MgCl2(10-14), reaction Mg* + 2 Cl* + TMEDA(g) → Mg vacancy + MgCl2(TMEDA)(g) (TMEDA = tetramethylethylenediamine) at a top Mg atom (originally bonded to 5 Cl), 1.56 nm² cell
functional: HSE06-D3(BJ)//r2SCAN+rVV10
remark: not checked against measurements
energy of the overall reaction per atom removed: 1.11 eV

bulk LaCl3 in P63/m, etch reaction LaCl3(s) + 2 NH3(g) → LaCl3(NH3)2(g)
functional: HSE06-D3(BJ)//r2SCAN+rVV10
remark: only r2SCAN+rVV10 has a lab check's verdict
energy of the overall reaction per atom removed: 1.35 eV

fluorine-terminated m-ZrO2(-111) with a F surface density of 18.0 nm⁻², reaction Zr* + 4 F* + Ga(NMe2)3(g) → Zr vacancy + ZrF3(NMe2)(g) + GaF(NMe2)2(g) at a top Zr atom (originally bonded to already come out onto the surface, 6.4 Å from its site, and has 6 F), 1.33 nm² cell of a rebuilt version of the surface
functional: ωB97M-V//r2SCAN+rVV10
remark: r2SCAN+rVV10 missed its lab check on which materials etch; the surface has many rebuilt forms, and lower ones may exist; the surface is metastable, as it has a lower form
energy of the overall reaction per atom removed: 2.98 eV

periodic bulk crystal of AlF3 in R-3c, etch reaction AlF3(s) + en(g) → AlF3(en)(g) (en = ethylenediamine)
functional: ωB97M-V//r2SCAN+rVV10
remark: only r2SCAN+rVV10 has a lab check's verdict
energy of the overall reaction per atom removed: 1.15 eV

periodic bulk crystal of InF3 in R-3c, etch reaction InF3(s) + H2(g) → InHF2(g) + HF(g)
functional: RPBE//r2SCAN+rVV10
remark: only r2SCAN+rVV10 has a lab check's verdict
energy of the overall reaction per atom removed: 1.98 eV

HfF4(100) with one added HfF4 unit, reaction Hf* + 4 F* + Al(CH3)3(g) → HfF3(CH3)(g) + AlF(CH3)2(g) at the added Hf atom (originally bonded to 6 F), 1.52 nm² cell
functional: HSE06-D3(BJ)//r2SCAN+rVV10
remark: r2SCAN+rVV10 missed its lab check on which materials etch
energy of the overall reaction per atom removed: 1.80 eV

fluorinated wz-ZnO(10-10), 11.9 F nm⁻², reaction Zn* + 2 F* + 2 HI(g) → Zn vacancy + ZnI2(g) + 2 HF(g) at a top Zn atom (originally bonded to 4 F and 1 O), surface area of 1.34 nm² per cell
functional: rev-vdW-DF2//r2SCAN+rVV10
remark: r2SCAN+rVV10 missed its lab check on which materials etch; the surface is metastable, as it has a lower form
energy of the overall reaction per atom removed: 0.51 eV

periodic bulk crystal of LaF3 in P-3c1, etch reaction LaF3(s) + CH4(g) → LaF2(CH3)(g) + HF(g)
functional: HSE06-D3(BJ)//r2SCAN+rVV10
remark: only r2SCAN+rVV10 has a lab check's verdict
energy of the overall reaction per atom removed: 7.15 eV

bare CoO(100), reaction Co* + 2 Hhfac(g) → Co vacancy holding 2 H + Co(hfac)2(g) at a top Co atom (originally bonded to 5 O), 1.42 nm² cell
functional: r2SCAN+rVV10
remark: this method missed its lab check on which materials etch; a structure isn't fully relaxed; another spin state is close in energy
energy of the overall reaction per atom removed: -0.76 eV

bulk SnF4 in I4/mmm, etch reaction SnF4(s) + Hacac(g) → SnF3(acac)(g) + HF(g)
functional: r2SCAN+rVV10
energy of the overall reaction per atom removed: 1.61 eV

β-Ga2O3(010) slab with a fluorinated surface holding 11.6 F per nm², reaction Ga* + 3 F* + Al(CH3)3(g) → Ga vacancy + GaF2(CH3)(g) + AlF(CH3)2(g) at a top Ga atom (originally bonded to 3 F and 2 O), surface area of 1.37 nm² per cell
functional: ωB97M-V//r2SCAN+rVV10
remark: r2SCAN+rVV10 missed its lab check on which materials etch; the surface is metastable, as it has a lower form
energy of the overall reaction per atom removed: 3.27 eV

(111)-oriented SrF2 surface, reaction Sr* + 2 F* + Zn(C2H5)2(g) → Sr vacancy + SrF(C2H5)(g) + ZnF(C2H5)(g) at a top Sr atom (originally bonded to 7 F), surface area of 1.29 nm² per cell
functional: HSE06-D3(BJ)//r2SCAN+rVV10
remark: r2SCAN+rVV10 missed its lab check on which materials etch
energy of the overall reaction per atom removed: 8.25 eV

periodic bulk crystal of NiCl2 in R-3m, etch reaction NiCl2(s) + 2 CF3COOH(g) → Ni(CF3COO)2(g) + 2 HCl(g)
functional: RPBE//r2SCAN+rVV10
remark: only r2SCAN+rVV10 has a lab check's verdict; another spin state is close in energy
energy of the overall reaction per atom removed: 1.69 eV

hexacoordinate site on the (100) face of ScF3, reaction Sc* + 3 F* + 3 CH4(g) → Sc vacancy + Sc(CH3)3(g) + 3 HF(g) at a top Sc atom (originally bonded to 6 F), surface area of 1.62 nm² per cell
functional: ωB97M-V//r2SCAN+rVV10
remark: r2SCAN+rVV10 missed its lab check on which materials etch; includes a rearrangement of the surface; the vacancy's form may be peculiar to r2SCAN+rVV10
energy of the overall reaction per atom removed: 12.52 eV

ZnF2(110), reaction Zn* + 2 F* + 2 SiH4(g) → Zn vacancy + ZnH2(g) + 2 SiH3F(g) at a top Zn atom (originally bonded to 5 F), 1.65 nm² cell
functional: r2SCAN+rVV10
remark: this method missed its lab check on which materials etch
energy of the overall reaction per atom removed: 2.76 eV

amorphous Al2O3 with 7.2 F per nm², reaction Al* + 3 F* + 3 Hacac(g) → Al vacancy + Al(acac)3(g) + 3 HF(g) at a top Al atom (originally bonded to 2 O and 2 F), 1.11 nm² cell
functional: r2SCAN+rVV10
remark: this method missed its lab check on which materials etch; one patch of a glass that a learned potential made; the surface is metastable, as it has a lower form
energy of the overall reaction per atom removed: 2.11 eV